Formula, System, Functional, Remark, Lower limit of log10 of the uptake rate on TiN(100) over that on SiO2 (150 °C), Lower limit of log10 of the uptake rate on TiN(100) over that on SiO2 (250 °C), Lower limit of log10 of the uptake rate on TiN(100) over that on SiO2 (350 °C), Upper limit of log10 of the uptake rate on TiN(100) over that on SiO2 (150 °C), Upper limit of log10 of the uptake rate on TiN(100) over that on SiO2 (250 °C), Upper limit of log10 of the uptake rate on TiN(100) over that on SiO2 (350 °C)
clean TiN(100) vs. a-SiO2 with 4.1 OH/nm², "initial uptake of (1-ethyl-1,4-cyclohexadiene)(ethylbenzene)ruthenium after the inhibitor butanal (100 Pa; a layer with a one-molecule gap in each cell wherever it stays), precursor at 10 Pa", transition-state theory on r2SCAN+rVV10 (no better than guessing on published processes), "this method missed its lab check on sticking probabilities; first steps on ideal surfaces, not a film's selectivity; one patch of a glass that a learned potential made; the limits are for a further step that takes 1 s or no time; the reference surface relaxed to a lower form; the slab has a lower form; this approach missed its lab check on selectivity; uptake on SiO2 is rough; uptake on TiN(100) is rough", -31.0, -25.8, -21.8, -26.6, -18.6, -14.2